bilayer heterojunction with a WS2 top layer and a polar CuInP2Se6 bottom layer, 2×2 on 1×1 cells, the polar layer strained to fit, as the polar layer's dipole switches from away from WS2 to toward it; rev-vdW-DF2 (remark: not checked against measurements; sensitive to the choice of valence shells); energy change ΔE: -1.54 meV/Å²